{"compound": "monoclinic Rb2Li3I5", "space_group": "C2/m", "method": "GGA-PBEsol", "mean distance from Rb to its 7 nearest neighbours [Å]": 3.677}
{"compound": "monoclinic Cs2KRbO4Cl2", "space_group": "Cm", "method": "r²SCAN", "mean distance from Rb to its 7 nearest neighbours [Å]": 3.088, "mean distance from K to its 7 nearest neighbours [Å]": 2.980}